DFT results

| crystal | symmetry | theory | N(EF) [per eV per atom] |
|---|---|---|---|
| hexagonal Mg3CuAg2In3 | P-62m | r2SCAN meta-GGA | 0.29 |